| Crystal | Space group | System | Theory | Remark | Result |
|---|---|---|---|---|---|
| amorphous In-Ga oxide (In:Ga = 1:1) | - | O atom (bonded to 3 In and 1 Ga; 3.30 Å from the defect) at interstitial H (charge -1; as a hydroxyl; nearest metals Ga at 2.3 Å, Ga at 2.6 Å, In at 2.6 Å, Ga at 2.6 Å and In at 2.7 Å) | r²SCAN | such values missed their lab check; a learned potential made the glass; metals trap two of the electrons, and in HSE06 such forms are almost never as stable as charge +1; includes a lasting rearrangement of the glass | electric quadrupole coupling constant C_Q of the O-17 nucleus 1.76 MHz; ηQ 0.29 |
| a-InGaZnO (In:Ga:Zn = 1:4:1) | - | O atom (bonded to 1 In and 2 Ga; 3.01 Å from the defect) at an O vacancy holding two H (charge +2; as one H on metal and a hydroxyl; the missing O was bonded to 1 In, 1 Ga and 1 Zn; nearest metals Ga at 2.1 Å, Zn at 2.2 Å, In at 2.7 Å, Ga at 2.8 Å and Zn at 3.1 Å) | r²SCAN | not checked against measurements; a learned potential made the glass; without the cell's charged background, about 0.2 eV higher per unit of positive charge; with the core hole its sign may differ | O 1s binding energy shift in the initial-state approximation, relative to the O mean in the pristine film -0.03 eV; initial-state O 1s core-level binding energy shift relative to the same atom in the defect-free structure 0.32 eV |
| α-cristobalite SiO2(101) with 4.9 single silanols per nm² | - | band of the O-H stretch of hydrogen-bonded OH bonded to Hf and Si (one mode per cell) at the reacting site before the step O-HfCl3* + H2 → O-HfHCl2* + HCl (earlier: HfCl4 binds at O-H and loses Cl as HCl), 1.6 nm² cell | GGA-PBEsol | not checked against measurements | absolute IR intensity A per cell (E-field perpendicular to the surface) 2.2 km/mol |
| Si vacancy near the interface of an Al2O3 layer on 4H-SiC(0001) | - | 5.9 Å into 4H-SiC from interface 1 (Si face, (0001), 4H-SiC/Al2O3), site bonded to 4 C | TASK | one site in one model; the same calculation in HSE06 missed its lab check | U_eff (q = -2) 0.34 eV; U_eff (q = -3) 0.50 eV |
| acid hydrolysis of the Si–O bond in the SiO2 cluster model SiF3-OSiH3 by aqueous H3O⁺ | - | 2 additional explicit water molecules, 1 M etchant, associative mechanism | ωB97M-V/SMD//B3LYP-D4 | this method missed its lab check; the vibrations don't confirm a saddle; probably too high, as the hydronium must stay beside the bond | free energy of the Si–O bond-forming transition state TS1 relative to the isolated reactants at 25 °C 59.5 kJ/mol |
| RuAl(001)/PbTiO3(001)/RuAl(001) capacitor (P4mm film, Ru-terminated electrodes) under short-circuit boundary conditions | - | 16 cation-plane slab terminated by TiO2 at the bottom and PbO at the top, RuAl electrodes (CsCl structure type) strained in-plane to the film, abrupt interfaces, single-domain polarization | RPBE on r²SCAN+rVV10 geometries | not checked against measurements; the electrode is strained by up to 8.0%; an energy is sensitive to spin | ΔE (Pup state minus P_down state) -0.59 J/m² |
| monoclinic ZrO2 | P21/c | F on O's site next to interstitial F, charge -1, spin 1/2, on the O site with 3 Zr at a mean 2.09 Å, about C1 symmetry, nucleus: O with 4 Zr at 2.17 to 2.30 Å, 2.19 Å from the atom with the most spin | DD-PBE0 on HSE06 geometries | - | a_iso(¹⁷O) 2.14 MHz; ¹⁷O dipolar hyperfine coupling T (A∥ = a_iso + 2T) -4.08 MHz; ¹⁷O NQCC -0.26 MHz; N↑ − N↓ in the atom's Voronoi cell 0.049 electrons |
| AlN (hexagonal, P63mc) with 2.78% Sn occupancy on the Al site (1.3×10²¹ cm⁻³) | - | neutral dopants in a periodic supercell, undoped r2SCAN lattice parameters, without SOC | LAK on r²SCAN geometries | not checked against measurements | mean energy of the minority-spin Sn p level in the conduction band (above the valence band edge) 6.25 eV; bottom of the minority-spin Sn p level in the conduction band (above the valence band edge) 6.06 eV; top of the minority-spin Sn p level in the conduction band (above the valence band edge) 6.43 eV; filling of the minority-spin Sn p level in the conduction band 0.0 %; share on Sn of the minority-spin Sn p level in the conduction band 28 % |
| gaseous RuEt(CO) | - | name: carbonyl(ethyl)ruthenium | binary-encounter-Bethe (BEB) theory on G0W0 levels//ωB97X-D3(BJ) | not checked against measurements | total electron-impact ionization cross section at the peak 17.2 Å²; electron kinetic energy at the ionisation cross-section peak (E_peak) 73 eV |
| Si(100)-(2×1), with one H on each dimer atom | - | Cl atom (in Cl2OV; bonded to V; one of 2 alike) of the adsorbed product of the step Si-H* + VOCl3 → Si-VOCl2* + HCl, coverage 0.85 per nm² | PBEsol ΔSCF on r²SCAN+rVV10 geometries | not checked against measurements; the product may have lower forms; less sure, as electrons probably drifted into a level that the hole pulls down | ΔBE(Cl 2p3/2) vs. Cl bonded to V in VOCl3(g) -2.61 eV |
| (Nd, Al) co-substituted perovskite CaTiO3 (4 Nd on Ca sites and 4 Al on Ti sites per 8 formula units) | - | single stress-free SQS cell, P1, axes apc ≤ bpc ≤ cpc | DFT-LDA | not checked against measurements; the perovskite cell's tilts and polarity may come from its cation order; the cell is polar, so this may be a frozen ferroelectric's response; includes local shifts around the defects | formal-charge ionic polarization 2.0 μC cm⁻² |
| SiO2 layer on the (001) surface of silicon | - | O atom (bonded to 2 Si at 1.64 to 1.66 Å with an angle of 144°; 3.7 Å from the defect's centre; 0.4 Å into the Si from the interface) at a Si dangling bond (backed by three Si, a model of the Pb1 centre) with added S (charge +1; at the interface) in a stack | HSE06 ΔSCF | atoms' shifts narrowly missed their lab check; one small model of the interface; includes this model's interface dipole | O 1s CLS vs. mean BE inside defect-free a-SiO2 -0.83 eV |
| wurtzite AlN alloyed with In and Gd at 4.17% and 4.17% of the cation sites, respectively | - | zero stress, single Al44In2Gd2N48 SQS, lowest-energy unconstrained switching path found, 48 f.u. reversed | DFT-LDA | not checked against measurements | polarisation switching barrier 84.0 meV per formula unit |
| the aqueous oxidation of the Si-Si bond of SiF3-SiH2F (a cluster model of silicon) by H2O2 | - | 3 further explicit waters, etchant at 1 mol/L, multistep oxidation | ωB97M-V/SMD//B3LYP-D4 | this method missed its lab check | electronic energy of the reactant complex relative to the isolated reactants -43.9 kJ/mol; electronic energy of the first transition state (Si-O bond formation) relative to the separated reactants -36.2 kJ/mol; electronic energy of the first intermediate relative to the separated reactants (with the bond whole) -47.6 kJ/mol; electronic energy change from the isolated reactants to transition state 2 (hydrogen transfer) -38.1 kJ/mol; electronic energy of the second intermediate relative to the separated reactants (with the bond whole) -41.9 kJ/mol; electronic energy of the third transition state relative to the separated reactants (2 Si-O bonds form, Si-Si breaks, O-O breaks and H transfer) -16.4 kJ/mol |
| vapor-phase ligand metathesis of MoO2(CH3)Br with Al(CH3)3 giving MoO2(CH3)2 and Al(CH3)2Br | - | - | r²SCAN-D4//ωB97X-D3(BJ) | not checked against measurements | ΔH of reaction at 298 K -25.3 kJ/mol |
| dissociation of adsorbed IrCl(CO)3 into adsorbed Ir(CO)3 and Cl on CO-precovered Ir(111) (5.8 CO per nm²) | - | surface cell area 1.03 nm² | harmonic transition-state theory on RPBE//rev-vdW-DF2 | the layer rearranges into a higher form than its reference, and a lower one may exist; may be too fast, as any rise to the separated fragments isn't counted | log10 of the rate constant of the forward reaction in s⁻¹ at 200 °C 11.3; log10 of the rate constant of the forward reaction in s⁻¹ at 300 °C 11.5; log10 of the rate constant of the forward reaction in s⁻¹ at 400 °C 11.7; log10 of the reactive uptake coefficient at 300 °C, excluding site blocking by the layer -8.5 |
| cubic Al | Fm-3m | F atom adsorption on the (111) surface, unreconstructed stepped (332) surface, 13.1 Å wide terraces, close-packed B steps with triangular microfacets, one F at the terrace center every 8.5 Å parallel to the step, each bound to 2 terrace Al | GGA-PBEsol | not checked against measurements | E − E(most stable terrace site) 0.09 eV |
| 4H-SiC(0001), with one OH on each top Si atom | - | reaction O-H* + Si2Cl6 → O-Si(SiCl3)Cl2* + HCl (first ligand exchange; SiCl3 = trichlorosilyl), 0.98 nm² cell | transition-state theory on RPBE//r²SCAN+rVV10 | r2SCAN+rVV10 missed its lab check on barriers; on the hexagonally stacked one of this polytype's two terraces; this method's largest rise lies between other states | log10 of the number of barrier crossings per second per free site from the gas at 1 Torr and 100 °C -38.3; log10 of the number of barrier crossings per second per free site from the gas at 1 Torr and 200 °C -30.4; log10 of the number of barrier crossings per second per free site from the gas at 1 Torr and 300 °C -25.2; log10 of the number of barrier crossings per second per free site from the gas at 1 Torr and 400 °C -21.5 |
| Ge(001)-2×1 with all other surface sites capped by Cl | - | band of the bend of GeH bonded to three Ge (2 modes per cell) at the reacting site after the step SiH4(g) → SiH3* + H* (at the two atoms of one dimer (bare Ge and bare Ge)), cell area 2.6 nm² | GGA-PBEsol | not checked against measurements; the product may have lower forms; rough, from few k-points | integrated IR absorption intensity per cell, summed over both in-plane polarisations 860 km/mol |
| clean (110) facet of RuO2 | - | ordered monolayer of the sulfonic acid C6H6O3S (R-SO3H → RSO3* + H*, R = phenyl, H* on a surface anion) | optB88-vdW on rev-vdW-DF2 geometries | not checked against measurements; r2SCAN+rVV10's magnetism here may be an artefact; a small difference, which magnifies errors; at one density or more, not every molecule is bonded to the surface; at one density or more, without spin, though the layer may be magnetic | reaction energy ΔEr per molecule inserted into the monolayer (from 3.40 to 5.10 molecules/nm², negative if downhill) 0.1 eV |
| gas-phase dipolar dissociation TeH(NiPr2) + e⁻ → TeH⁻ + NiPr2⁺ (rearranged) + e⁻ | - | - | B2GP-PLYP-D3(BJ)//ωB97X-D3(BJ) | not checked against measurements | thermochemical threshold at 0 K 4.29 eV |
| V_O + N near the interface of amorphous Al2O3 on beta-Ga2O3(-201) | - | 1.1 Å from interface 1 on the amorphous Al2O3 side | r²SCAN | one site in one model; a metastable level in HSE06; the glass itself may hold the carrier; the same calculation in HSE06 missed its lab check | (+1/0) defect level above EV of β-Ga2O3 0.74 eV |
| zinc-blende InP | F-43m | Be on In's site next to a vacancy of P, in its lowest form at each charge | r²SCAN | - | relaxation volume for q = +2, EF at the VBM 3.7 Å³; relaxation volume in charge state +2 with the Fermi level at the conduction band minimum 31.1 Å³; dE_f/dε_∥ ((001) biaxial strain, tension positive, charge state +2, EF = E_VBM) -14 meV/%; strain sensitivity of the defect formation energy under [110] uniaxial tensile stress, signed minimum over orientations (q = +2, Fermi level at VBM) -20 meV/%; strain coefficient of the formation energy (tension positive) for uniaxial loading along [110] with free lateral relaxation, most positive over orientations, charge +2, Fermi level at EV 6 meV/% |
| (0001)-oriented β-Si3N4 covered by OH and NH species at respective areal densities of 6.0 and 6.0 per nm² | - | etch step (*N)2(*NH)Si(OH) + HF(g) + NH3(g) → (*N)(*NH)SiF(OH) + *NH + NH3(g) (HF breaking the Si-N back bond (to *N), with NH3 as the proton's relay), 1.50 nm² surface cell | RPBE//r²SCAN+rVV10 | not checked against measurements; a better way to the gas may need less; the surface is metastable, as it has a lower form | desorption energy E_des of the volatile product 0.07 eV |